DFT results

hexagonal GaN, strontium-on-gallium substitution (SrGa), charge 0, spin 1/2, about Cs symmetry, nucleus: Ga with 4 N at 1.92 to 1.96 Å, 1.96 Å from the atom with the most spin, mean of 2 alike; DD-PBE0 on HSE06 geometries; nuclear quadrupole coupling constant (NQCC) of gallium-69: 21.1 MHz; spin density integrated over the atom's Voronoi cell: -0.007 electrons
β-Ga2O3, strontium-on-gallium substitution (SrGa), charge +1, spin 1, on the Ga site with 6 O at a mean 2.00 Å, about Cs symmetry, nucleus: Ga with 6 O at 1.93 to 2.07 Å, 2.07 Å from the atom with the most spin, mean of 2 alike; PBEsol on HSE06 geometries (remark: a lower, rearranged state exists); nuclear quadrupole coupling constant (NQCC) of gallium-69: 11.8 MHz; spin density integrated over the atom's Voronoi cell: -0.002 electrons